Calculated properties

We ran r2SCAN with HSE06 band edges on the interface between Ca$_{3}$Au and a-HfO$_{2}$ (remark: a learned potential made the glass; doubtful) and found that its hole barrier is 4.60 eV.
We ran r2SCAN with HSE06 band edges on the interface between CaPt and a-Al$_{2}$O$_{3}$ (remark: a learned potential made the glass; doubtful) and found that its hole barrier is 4.96 eV.
When 4H-SiC with an a-Hf$_{0.6}$Nd$_{0.4}$O$_{1.1}$N$_{0.47}$ overlayer is calculated with r2SCAN with hybrid band edges (remark: a learned potential made the glass; 4f levels left out), the hole barrier is 1.04 eV.
We ran r2SCAN with HSE06 band edges on the interface between PbPt and a-Al$_{2}$O$_{3}$ (remark: a learned potential made the glass; doubtful) and found that its hole barrier is 4.33 eV.
We ran r2SCAN with HSE06 band edges on the interface between IrPt and a-HfSiO$_{4}$ (remark: a learned potential made the glass; doubtful) and found that its hole barrier is 3.44 eV.
We ran r2SCAN with hybrid band edges on GaN with an a-Hf$_{2}$P$_{2}$O$_{9}$ overlayer (remark: a learned potential made the glass) and found that its hole barrier is 1.75 eV.
When the interface between La$_{3}$Pt and a-Al$_{2}$O$_{3}$ is calculated with r2SCAN with HSE06 band edges (remark: a learned potential made the glass; doubtful), the hole barrier is 4.96 eV.
When amorphous Ca2Sc2O5 on GaN is calculated with r2SCAN with hybrid band edges (remark: a learned potential made the glass), the hole barrier is 1.00 eV.
We ran r2SCAN with HSE06 band edges on the interface between AlLa and a-HfSiO$_{4}$ (remark: a learned potential made the glass; doubtful) and found that its hole barrier is 5.13 eV.
We ran r2SCAN+rVV10 with HSE06 band edges on I4/mmm In(101) on Pnma CsPbBr3(010) (remark: this method failed a lab check: a barrier's change between two metals on one substrate) and found that its hole barrier is 1.42 eV.
When 4H-SiC with an a-Mg$_{2}$Y$_{2}$O$_{5}$ overlayer is calculated with r2SCAN with hybrid band edges (remark: a learned potential made the glass), the hole barrier is 2.53 eV.
We ran r2SCAN+rVV10 with HSE06 band edges on the BiOCl monolayer/Pt(111) interface (remark: this method failed a lab check: a barrier's change between two contacts, against spectra) and found that its hole barrier is 2.98 eV.